Compound; Symmetry; System; Method; Result
BiLa3O7; No. 63; temperature: 300; Boltzmann equation in PET-MAD, on a structure that the potential relaxed and DFT didn't; mean relative phonon linewidth at room temperature (BTE, machine-learning potential) 17.40 %
VAuS2; No. 194; temperature: 300; Boltzmann equation in PET-OMat, on a structure that the potential relaxed and DFT didn't; "mean relative phonon linewidth at room temperature (BTE, machine-learning potential) 5.90 %; coherence (tunnelling) conductivity normalised to total κL at room temperature (BTE, MLIP force constants) 0.18 %; relative contribution of four-phonon processes to the scattering of heat-carrying modes at room temperature, from the Boltzmann transport equation with a machine-learned potential 8.0 %; MFP below which phonons contribute 50% of κ_lat at room temperature (ML potential, BTE) 242.4 nm"
Tl2BeSnTe4; I-42m; temperature: 300; Boltzmann equation in PET-MAD, on a structure that the potential relaxed and DFT didn't; mean relative phonon linewidth at room temperature (BTE, machine-learning potential) 21.26 %
Mn2CoCsO6; No. 162; temperature: 300; Boltzmann equation in PET-OMat, on a structure that the potential relaxed and DFT didn't; "mean relative phonon linewidth at room temperature (BTE, machine-learning potential) 0.99 %; coherence (tunnelling) conductivity normalised to total κL at room temperature (BTE, MLIP force constants) 1.41 %; relative contribution of four-phonon processes to the scattering of heat-carrying modes at room temperature, from the Boltzmann transport equation with a machine-learned potential 5.0 %; MFP below which phonons contribute 50% of κ_lat at room temperature (ML potential, BTE) 40.2 nm"